Calculated properties

We ran PBE+D3(BJ) on Ga₂SiTe in P3m1, trigonal and found that its wavenumber of the lowest-lying optical phonon at the Brillouin zone centre (negative if imaginary) is 42.13 1/cm.

We ran MACE-MPA-0 (machine-learned potential) on Mg₄PbSiO₈ in F4̄3m, cubic and found that its wavenumber of the lowest-lying optical phonon at the Brillouin zone centre (negative if imaginary) is 130.1 1/cm.

We ran EAM (force field) on Co₂Ag₃ in R3̄m, rhombohedral and found that its wavenumber of the lowest-lying optical phonon at the Brillouin zone centre (negative if imaginary) is 55.06 1/cm.

When In3GaTe4 in P3m1 is calculated with PET-OMat-S+D3(BJ) (machine-learned potential), the wavenumber of the lowest-lying optical phonon at the Brillouin zone centre (negative if imaginary) is 19.36 1/cm.

When CoPdPt in P3m1, trigonal is calculated with MACE-MPA-0 (machine-learned potential), the wavenumber of the lowest-lying optical phonon at the Brillouin zone centre (negative if imaginary) is 72.87 1/cm.

We ran PBEsol+D3(BJ) on InAlPAs in R3m, rhombohedral and found that its wavenumber of the lowest-lying optical phonon at the Brillouin zone centre (negative if imaginary) is 57.30 1/cm.

When GeSi₃O₈ in Cmmm, orthorhombic is calculated with PBE, the wavenumber of the lowest-lying optical phonon at the Brillouin zone centre (negative if imaginary) is 203.5 1/cm.

When BaCaZr₂O₆ in Cmcm, orthorhombic is calculated with MACE-MPA-0 (machine-learned potential), the wavenumber of the lowest-lying optical phonon at the Brillouin zone centre (negative if imaginary) is 55.94 1/cm.

We ran PBEsol on RbPF₆ in R3̄, rhombohedral and found that its wavenumber of the lowest-lying optical phonon at the Brillouin zone centre (negative if imaginary) is 26.65 1/cm, its orientationally averaged electronic relative permittivity ε_r,∞ is 1.911, its mean long-wavelength refractive index is 1.383 and its Δn (n_e − n_o) is 0.015.

When NaNbO₃ in R3c, rhombohedral is calculated with PBEsol, the wavenumber of the lowest-lying optical phonon at the Brillouin zone centre (negative if imaginary) is 82.42 1/cm, the orientationally averaged electronic relative permittivity ε_r,∞ is 5.421, the mean long-wavelength refractive index is 2.328 and the Δn (n_e − n_o) is -0.066.

We ran PBE on zinc-blende GaN (+2.4% biaxial strain in the (110) plane) and found that its wavenumber of the lowest-lying optical phonon at the Brillouin zone centre (negative if imaginary) is 480.0 1/cm.

We ran PET-OMat-S (machine-learned potential) on NiHg₄ in Im3̄m, cubic (at 1.5 GPa) and found that its wavenumber of the lowest-lying optical phonon at the Brillouin zone centre (negative if imaginary) is 16.65 1/cm.

We ran PBE on HgZnS₂ in P3m1, trigonal and found that its wavenumber of the lowest-lying optical phonon at the Brillouin zone centre (negative if imaginary) is 40.04 1/cm.

We ran PW91 on Ga₃PAs₂ in Imm2, orthorhombic (-2.25% uniaxial strain along [001]) and found that its wavenumber of the lowest-lying optical phonon at the Brillouin zone centre (negative if imaginary) is 75.80 1/cm.

We ran PBEsol on CaAuAs in P6₃/mmc, hexagonal (-1% biaxial strain in the (10-10) plane) and found that its wavenumber of the lowest-lying optical phonon at the Brillouin zone centre (negative if imaginary) is -40.01 1/cm.

We ran PBE+D3(BJ) on MgCdTe₂ in P4̄m2, tetragonal (+2.4% uniaxial strain along [001], other dimensions held) and found that its wavenumber of the lowest-lying optical phonon at the Brillouin zone centre (negative if imaginary) is 41.83 1/cm.